Simulation summary

Calculations on the third intermediate in the aqueous cleavage of the Si-O bond of SiF3-OSi(OH)3 (a cluster model of SiO2) by H2SO4 (3 further explicit waters, etchant at 1 mol/L, its parts already together, associative path; at this point: adduct) with B3LYP-D4/C-PCM yield a Si-O distance (bond to the leaving group) of 1.968 Å.

With r2SCAN+rVV10, we obtain for the reaction iPrOH → OiPr* + H* (by O-H scission, opening one of the surface's Si-O bonds; iPrOH = isopropanol) on a-SiO2 slab with 4.1 surface OH per nm² (surface cell area 1.45 nm²) (remark: one patch of a glass that a learned potential made; the slab has a lower form) a length of the new H-O bond in the product of 0.97 Å and a length of the new O-Si bond in the product of 1.62 Å.

Calculations on the gas-phase dissociative electron attachment e⁻ + Mo(O)H2 → Mo(O)H⁻ + H with PBE0-D3(BJ)//ωB97X-D3(BJ) (remark: not checked against measurements; a ground state's spin is unsure) yield a thermochemical threshold energy at 0 K of 1.63 eV.

With rev-vdW-DF2, we obtain for Ru on W's site beside a vacancy of Se in free-standing monolayer 2H-WSe2 a most stable charge with Fermi level in mid gap of 0.00 e.

Calculations on an O atom (bonded to 4 In at 2.13 to 2.22 Å) in amorphous In2O3 (defect-free, quenched sample 2) with HSE06 on r2SCAN geometries (remark: such values missed their lab check; a learned potential made the glass) yield a quadrupole coupling C_Q of ¹⁷O of 1.33 MHz.

Calculations on a freestanding anatase (I41/amd) TiO2 (101) slab with 3 cation layers (uncovered surfaces) with r2SCAN+rVV10 (remark: not checked against measurements) yield an effective coordination number in cation layer 1 (counted from the surface, mean of both faces) of 5.1 and an effective coordination number in cation layer 2 (counted from the surface, mean of both faces) of 5.9.

Calculations on an In atom (neighbours O at 1.96, 2.08, 2.10 and 2.14 Å; nearest metal Ga at 3.14 Å; 2.45 Å from the defect) at an O vacancy (charge +2; the missing O was bonded to 1 In, 1 Ga and 2 Zn; nearest metals In at 2.4 Å, Zn at 2.5 Å, Zn at 2.8 Å, Ga at 3.0 Å and Ga at 3.3 Å) in In-Ga-Zn oxide (amorphous, 1:3:2 metal atomic ratio) with DFT-r2SCAN (remark: such values missed their lab check, which had only other elements; a learned potential made the glass) yield a quadrupole coupling C_Q of ¹¹⁵In of -298 MHz and a field-gradient asymmetry η of 0.46.

With CCSD(T)//ωB97X-D3(BJ), we obtain for the reaction CaBr2(g) → CaBr(g) + Br(g) (remark: not checked against measurements) a bond dissociation energy at 0 K of 4.38 eV.

With ωB97X-D3(BJ), we obtain for gaseous MoO2(NMe2)2 (name: bis(dimethylamido)dioxomolybdenum) a zero-point energy of 4.678 eV.

Calculations on the gas-phase dissociative ionization e⁻ + Zn(dmae) → Zn⁺ + dmae + 2 e⁻ (dmae: 2-dimethylaminoethoxo) with PBE0-D3(BJ)//ωB97X-D3(BJ) (remark: not checked against measurements) yield a thermochemical threshold energy at 0 K of 10.83 eV.

Calculations on ZnO (P63mc) with Sb on 2.78% of the Zn sites (1.2×10²¹ cm⁻³) (periodic array of neutral dopants, at the undoped r2SCAN lattice, site symmetry 3m, no spin-orbit coupling) with HSE06 on r2SCAN geometries (remark: not checked against measurements; another form is close in energy, and other methods may prefer it) yield a Fermi level above the conduction band edge (undoped host with as many electrons in rigid bands) of 1.175 eV and a density of states at the Fermi level (undoped host with as many electrons in rigid bands) of 1.9e+21 per eV per cm³.

With PBE0-D3(BJ)//ωB97X-D3(BJ), we obtain for the gas-phase dissociative ionization e⁻ + ScBr → Sc + Br⁺ + 2 e⁻ (remark: not checked against measurements; includes a large, rough spin-orbit shift; a ground state's spin is unsure) a thermochemical threshold energy at 0 K of 15.84 eV.